According to GGA-PBEsol, Cs₂AuInH₆ [Cm] has a hole eff. mass (directional harmonic avg.) of 1.085 m0, an arithmetic mean of the Voigt and Reuss shear moduli of 4.12 GPa, a modulus of elasticity (Hill average) of 10.64 GPa, a Poisson's ratio (Voigt–Reuss–Hill average) of 0.291 and a longitudinal wave velocity of the polycrystalline aggregate of 1.709 km/s.